Simulation summary

Q: What does r2SCAN give for an O vacancy in a stack of amorphous Al2O3 between TiN(001) electrodes (5.3 Å from the electrode's outer plane at interface 2, in the amorphous Al2O3, at a site bonded to 3 Al, 8.6×10¹³ per cm²) (remark: one site in one model)?
A: The charge state at the electrode's Fermi level is 0.00 e and the shortest distance across the vacancy, Al-Al is 2.67 Å.

Task: estimate the r2SCAN result for a vacancy–H defect pair (V_Zn–H_i) in ZnO (charge -1, Cs symmetry, local vibrational mode: the 4th highest of 5 found about its light atoms, mostly of atoms other than the defect's H, in a phonon gap) (remark: its lab check passed, but had no case like this; further local modes may be missing).
Answer: harmonic wavenumber 364 cm-1, harmonic wavenumber (D in place of the defect's H) 357 cm-1 and harmonic wavenumber (¹⁸O in place of ¹⁶O at an O 0.98 Å from the defect's H) 351 cm-1

Q: What does r²SCAN+rVV10 give for the reaction MoOCl4 → MoOCl3* + Cl* at a full inhibitor layer of butylphosphonic acid (bound by BuPO3H2 → PC4H10O3* + ½ H2; 5.4 per nm²), less one molecule per cell, on clean (110) surface of tungsten (supercell area of 1.48 nm²) (remark: the inhibitors move aside, over an unknown barrier; the reference layer relaxed to a lower form)?
A: The Bader charge of the reacting Mo atom at the transition state is 1.69 e and the Bader charge of the reacting Cl atom at the transition state is -0.71 e.

Q: What does ωB97X-D3(BJ) give for gaseous SiI(NMe2)⁺ (doublet, cation of: (dimethylamido)iodosilicon)?
A: The zero-point energy is 2.317 eV.

Task: estimate the r²SCAN+rVV10//rev-vdW-DF2 result for surface decomposition of WOCl* to WO* + Cl* on the Si termination of tetragonal-phase WSi2(112) (remark: this method puts whole depositions too far uphill).
Answer: reaction energy (each species adsorbed separately) 0.19 eV

Task: estimate the r2SCAN result for interstitial P in MgO (remark: the spin is unsure; a lower state may be missing; this charge state isn't settled).
Answer: local moment on the P atom (charge 0, in its PAW sphere) 0.30 μB

Q: What does r²SCAN + T-matrix and Boltzmann transport give for W replacing Al in AlN (defect charge +3, conc. 1E20 cm-3, w/o free-carrier scattering, directional avg.) (remark: this method missed its lab check on dopants that give free carriers)?
A: The lattice thermal conductivity at 300 K (with only the defect's mass change) is 122 W/(m K).

Q: What does r2SCAN give for wurtzite GaN co-doped with Zn (12.5% of cation sites) and W (4.17% of cation sites) (stress-free, Ga40Zn6W2N48 SQS supercell, one configuration, monodomain) (remark: not checked against measurements)?
A: The piezoelectric constant e33 is 0.70 C/m², the piezoelectric constant e31 is -0.38 C/m², the piezoelectric constant e15 is -0.22 C/m² and the piezoelectric constant e31,f of a clamped film is -0.57 C/m².

Task: estimate the HSE06 result for the •Ge≡Ge3 defect near the GeO2/Ge(001) interface (at a depth of 1.5 Å in the Ge from interface 2) (remark: one site in one model; this method failed its lab check on Si and SiC).
Answer: vertical level above valence band of Ge (charge 0 to -1) 0.51 eV, relaxation energy after the vertical transition (charge 0 to -1) 0.49 eV and mass-weighted displacement ΔQ between the charge states (0/-1) 5.4 amu^½ Å

Task: estimate the r²SCAN-D4//ωB97X-D3(BJ) result for the gas-phase ion-pair formation e⁻ + SnMe2F2 → SnMeF2⁻ + CH3⁺ + e⁻ (remark: not checked against measurements).
Answer: thermochemical threshold energy at 0 K 10.07 eV

Task: estimate the rev-vdW-DF2//r²SCAN+rVV10 result for O2 on a-Al2O3 with 7.2 F per nm² (not dissociated, surface concentration 0.90E14 cm-2) (remark: not checked against measurements; one small patch, and a learned potential made the glass; the surface is metastable, as it has a lower form).
Answer: adsorption energy (negative if bound) -0.19 eV

Q: What does r2SCAN give for substitutional F at the O site in a-InGaZnO with In:Ga:Zn = 1:2:1 (fluoride-type F with nearest neighbors Ga and In at 1.88 and 2.12 Å, defect in the +1 state) (remark: a learned potential made the glass)?
A: The highest harmonic wavenumber of the defect's atoms, with the host held is 451 cm-1 and the Bader charge of that F is -0.77 e.

Task: estimate the transition-state theory on ωB97M-V//r²SCAN+rVV10 with a CCSD(T) cluster correction result for the reaction O-SiCl3* + H2O → O-SiCl2(OH)* + HCl (co-reactant's ligand exchange; following O-H* + SiCl4 → O-SiCl3* + HCl; the grafted Si is bonded to one O of the surface) on α-cristobalite SiO2(101) terminated by 4.9 non-geminal single silanol groups per nm² (surface supercell of 1.63 nm²) (remark: r2SCAN+rVV10 missed its lab check on barriers; a higher saddle may lie on the way).
Answer: log10 of the rate of crossing the barrier in s⁻¹ (from the gas at 1 Torr, per free site, 100 °C) -2.4, log10 of the rate of crossing the barrier in s⁻¹ (from the gas at 1 Torr, per free site, 200 °C) -1.8, log10 of the rate of crossing the barrier in s⁻¹ (from the gas at 1 Torr, per free site, 300 °C) -1.5, log10 of the rate of crossing the barrier in s⁻¹ (from the gas at 1 Torr, per free site, 400 °C) -1.2, log10 of the rate constant of crossing the barrier in s⁻¹ (from the adsorbed state, 100 °C) 0.2 and log10 of the rate constant of crossing the barrier in s⁻¹ (from the adsorbed state, 200 °C) 2.5

Task: estimate the PW6B95-D3(BJ)//ωB97X-D3(BJ) result for the gas-phase reaction Mo(cyclo[CH2CHCHCHCHCHCH])(CO)2 + cyclo[NHSiH2NHSiH2] → MoH(cyclo[CH2CHCHCHCHCHCH])(cyclo[NSiH2NHSiH2])(CO)2 (second reactant: a molecular model of a silazane ring of two Si; surface modeled: silicon nitride) (remark: not checked against measurements; a structure keeps a stray imaginary mode).
Answer: activation enthalpy at 298 K (from separated reactants, singlet path) 8.3 kJ/mol

Q: What does PBEsol (partly with r²SCAN force constants) + T-matrix and Boltzmann transport give for Zn replacing C in 4H-SiC [P63mc] (polytype 4H, site C(h), charge state 0, 2 unpaired e⁻, defect conc. 1E20/cm³) (remark: the same calculation in r2SCAN missed its lab check; leaves out scattering by the defect's spin or reorientation; may not be converged in the phonon mesh; from a small supercell, whose images affect the defect strongly; sensitive to a small gap between the defect's levels)?
A: The lattice thermal conductivity at 300 K (perpendicular to c) is 121 W/(m K) and the lattice thermal conductivity at 300 K (along c) is 111 W/(m K).

Task: estimate the PBEsol ΔSCF on HSE06 geometries result for a Ga atom (bonded to 3 N at 1.92 to 1.98 Å; 1.8 Å from the defect's centre; 0.8 Å into the GaN from the interface at the Ga face (0001) of GaN) at an N vacancy (charge 0; spin moment 1 μB; 1.4 Å into the GaN from the interface at the Ga face (0001) of GaN) in a stack of Si3N4 on the polar faces of GaN (remark: atoms' shifts narrowly missed their lab check; one small model of the interface; includes a move of the unpaired electrons, which photoemission may not show).
Answer: final-state (screening) part of the Ga 2p shift (relative to the same atom without the defect) -0.49 eV

Q: What does r2SCAN give for Al occupying Mo sites at the coincidence-lattice interface of tetragonal MoSi2(110) against Ti-terminated TiN(111) (solute occupying the most compressed Mo site, one per 0.71 nm², surface cells matched 4:9, rotated by 0.1°, TiN strained 0.9% and 0.6%) (remark: not checked against measurements; an idealized interface, with no sites tried inside the TiN)?
A: The segregation energy from a substitutional site in bulk MoSi2 (negative if bound) is -0.44 eV.

Task: estimate the rev-vdW-DF2 result for an adlayer of CH on Si-terminated TiSi(210) (axes b < c < a) (0.97 nm² cell).
Answer: work function (8.2 per nm²) 4.14 eV, mean Bader charge per adsorbate (8.2 per nm²) -1.43 e, work function (10.3 per nm²) 4.18 eV, mean Bader charge per adsorbate (10.3 per nm²) -1.57 e, work function (12.3 per nm²) 4.06 eV and mean Bader charge per adsorbate (12.3 per nm²) -1.62 e

Q: What does r²SCAN+rVV10 give for a 3-atom Pt cluster on Pt(111) (lowest flat-lying form) (remark: the program warned about an electronic state)?
A: The shortest Pt-Pt distance within the cluster is 2.55 Å, the shortest distance to a surface Pt atom is 2.55 Å, the net Bader charge on the cluster is -0.15 e, the net Hirshfeld spin moment on the cluster is 0.0 μB and the adhesion energy against the free cluster frozen in this shape (positive if bound) is 9.76 eV.

Q: What does r2SCAN give for hydrogen interstitial (H_i) in amorphous In-Ga oxide with In:Ga = 1:5 (-1 charge state, OH with O bonded to Ga×2 (2.02/2.03 Å), d(H···O) = 1.9 Å to the next O) (remark: a learned potential made the glass; this method's wavenumbers just missed their lab check)?
A: The harmonic O-H stretch wavenumber is 3586 cm-1, the O-H bond length is 0.973 Å and the Bader charge of H is 0.59 e.

Task: estimate the ωB97M-V/SMD//B3LYP-D4 result for the aqueous cleavage of the Si-Si bond of SiH2(OH)-SiH2BH3⁻ (a cluster model of boron-doped silicon) by HF2⁻ (with 3 extra explicit water molecules and 1 M etchant, via an associative route) (remark: this method missed its lab check; continuum solvation is poor at so high a charge).
Answer: Gibbs energy of the reactant complex relative to the separated reactants (25 °C) 23.2 kJ/mol, Gibbs energy of the intermediate relative to the separated reactants (adduct, 25 °C) 51.9 kJ/mol, Gibbs energy of the second transition state relative to the separated reactants (Si-Si breaks and 2 H transfers, 25 °C) 133.1 kJ/mol and Gibbs energy of the product complex relative to the separated reactants (25 °C) -105.7 kJ/mol

Task: estimate the HSE06 result for Nb5Si3 [I4/mcm] (at the r2SCAN equilibrium geometry).
Answer: mean Fermi velocity 5.81 ×10⁵ m/s

Q: What does HSE06-D3(BJ)//r²SCAN+rVV10 give for the etch step (*Si)2(*SiCl)GeCl + H(g) → (*Si)2GeHCl + *SiCl• (H• breaking the Ge-Si dimer bond, from the Ge side) on Si0.5Ge0.5(100)-(2×1), with one Cl on each dimer atom (at a site where one Ge atom starts bonded to Cl at 2.16, Si at 2.40, Si at 2.41, Si at 2.46 Å, 1.22 nm² cell) (remark: not checked against measurements; one random arrangement of the alloy; other bonds change too)?
A: The reaction energy (from the separated reactants to the product) is -1.45 eV.

Task: estimate the ωB97M-V//ωB97X-D3(BJ) result for the gas-phase dissociative ionization e⁻ + SiCl2(OMe) → SiCl(OMe)⁺ + Cl + 2 e⁻ (remark: not checked against measurements).
Answer: thermochemical threshold energy at 0 K 11.72 eV

Task: estimate the rev-vdW-DF2 result for the decomposition of surface-bound H2 to 2 surface-bound hydrogen atoms on Mo(321) already carrying 16.2 Si per nm² (A = 1.11 nm²) (remark: not checked against measurements).
Answer: reaction energy (each species adsorbed separately) -0.26 eV

Q: What does PBEsol ΔSCF on HSE06 geometries give for a Si atom (bonded to 4 O at 1.60 to 1.64 Å; 3.0 Å into the amorphous SiO2 from the Si0.75Ge0.25/SiO2 interface at the channel's upper face) in a stack of HfO2/SiO2 bilayer on (001)-oriented Si0.75Ge0.25 epitaxially strained to the Si lattice (remark: atoms' shifts narrowly missed their lab check; one small model of the interface; the alloy is an ordered stand-in; the frozen core made Si's shifts 12% too large in test molecules; includes this model's interface dipole)?
A: The core-level Si 2p binding-energy shift (relative to the mean line inside the Si0.75Ge0.25) is 3.67 eV, the initial-state part of the Si 2p shift (relative to the mean line inside the Si0.75Ge0.25) is 1.64 eV and the final-state (screening) part of the Si 2p shift (relative to the mean line inside the Si0.75Ge0.25) is 2.03 eV.

Task: estimate the r²SCAN+rVV10 result for the reaction Hf(NMe2)4 → Hf(NMe2)3* + NMe2* (Hf(NMe2)4 = tetrakis(dimethylamido)hafnium) at a full inhibitor layer of butanal (bound by butanal → C4H7O* + ½ H2; 3.8 per nm²) on clean (0001) surface of ruthenium (supercell area of 1.57 nm²) (remark: the inhibitors move aside, over an unknown barrier).
Answer: Bader charge of the reacting Ru atom at the transition state 0.17 e, Bader charge of the reacting Hf atom at the transition state 2.33 e and Bader charge of the reacting N atom at the transition state -1.08 e

Q: What does r2SCAN give for interstitial Na in HfSiO4 [I41/amd]?
A: The distance from the Na atom to its nearest neighbour, O (charge +1) is 2.00 Å.

Q: What does r2SCAN give for a Zn atom (with a share of the trapped electrons; neighbours O at 1.94 and 2.07 Å; nearest metal Ga at 2.51 Å; 1.57 Å from the defect) at an O vacancy (charge 0; the missing O was bonded to 1 In, 1 Ga and 1 Zn; nearest metals Zn at 1.6 Å, Ga at 1.8 Å, In at 2.5 Å, Zn at 2.6 Å and In at 3.1 Å) in amorphous InGaZnO4 of low density (5.24 g/cm³) (remark: a learned potential made the glass)?
A: The gain of s electrons in the atom's sphere (relative to the same atom without the defect) is 0.10.

Task: estimate the RPBE result for Sb replacing Si in MnP-type NiSi (remark: not checked against measurements).
Answer: lowest principal value of the elastic dipole (positive if it expands the crystal) 9.3 eV, middle principal value of the elastic dipole (positive if it expands the crystal) 11.9 eV and highest principal value of the elastic dipole (positive if it expands the crystal) 12.1 eV

Q: What does ωB97M-V/SMD//B3LYP-D4 with no outer waters give for the aqueous conversion of [TiO(C2H4NO2)(OH)2(H2O)]⁻ (distorted octahedral, singlet, ligand bound by 1 amine N and 1 carboxyl O) to [TiO(C2H4NO2)(OH)2]⁻ (square pyramidal, singlet, ligand bound by 1 amine N and 1 carboxyl O) (balanced by liquid water; ligand, in any protonation state: glycinate) (remark: not checked against measurements)?
A: The standard Gibbs energy change at 25 °C is -5.1 kJ/mol.

Task: estimate the DLPNO-CCSD(T)/CBS//B3LYP-D4 plus ωB97M-V/SMD solvation result for Si–Sn bond cleavage in SiH2(OH)-SnH3 (a cluster model of SiGeSn) by HF in aqueous solution (with 3 extra explicit water molecules and 1 M etchant, via an associative route) (remark: this method missed its lab check; the change with temperature is unreliable).
Answer: log10 of the Eyring rate per bond in s⁻¹ (80 °C, 1 mol/L of etchant) 0.9